PET-OMAD-S+D3(BJ) (machine-learned potential) run on IGZO [#160], uniaxial strain ε = +2% along [0001] finished: volume = 11.6 Å^3/atom
DFT-PBEsol run on In2GaAlO6 [P-6m2] finished: computed energy gap = 1.79 eV
HSE06+D3(BJ) run on Hf2Zr2S3Se5 [#156], -1.5% (0001) biaxial strain finished: volume = 22.3 Å^3/atom
hybrid DFT (HSE06) run on La2AgCuSi2 [P-6m2] finished: bulk modulus K = 81 GPa